DFT results

gaseous Hf(SiMe3)Cl3 / PBE0-D3(BJ) / d_Hf-Si (central atom-ligand bond): 2.705 angstrom / d_Hf-Cl (central atom-ligand bond): 2.309 angstrom / intrinsic atomic orbital charge on the central Hf: 1.08 e / atoms-in-molecules (AIM) charge of the central Hf atom: 2.09 e
gaseous Hf(SiH3)Cl3⁻, doublet, anion of: trichloro(silyl)hafnium / ωB97X-D3(BJ) / r(Hf-Si): 2.705 angstrom / length of the shortest bond between central Hf and ligand Cl: 2.406 angstrom / longest Hf(center)–Cl(ligand) distance: 2.415 angstrom / smallest Cl–Hf–Cl valence angle: 105 deg / ∠(Cl–Hf–Cl)_max: 133 deg / smallest Cl–Hf–Si valence angle: 95 deg
intermediate of the gas-phase reaction Hf(N(CH3)2)4 + cyclo[NHSiH2NHSiH2] → Hf(NHSiH2NHSiH2N(CH3)2)(N(CH3)2)3, singlet, with both the old and the new bonds; second reactant: a molecular model of a silazane ring of two Si; surface modeled: silicon nitride / ωB97X-D3(BJ) / r(Hf–Si) for the extra bond linking the two reactants: 2.85 angstrom / MBO of the extra Hf–Si bond between the two reactants: 0.20 / r(Hf–H) for the extra bond linking the two reactants: 2.37 angstrom / MBO of the extra Hf–H bond between the two reactants: 0.17 / q_Hirshfeld (first reactant fragment): 0.06 e
silyl-transfer reaction HfCl₄ + SiH₂Cl₂ → Hf(SiHCl₂)Cl₃ + HCl in the gas phase / ωB97X-D3(BJ) / r(Hf–Si) for the bond formed in the first product: 2.65 angstrom / Mayer bond index for the Hf-Si bond formed in the first product: 0.78 / Hirshfeld charge of Hf in the first product: 0.53 e / newly formed H–Cl bond distance in product 2: 1.28 angstrom / Mayer bond order of the second product's new hydrogen–chlorine bond: 0.99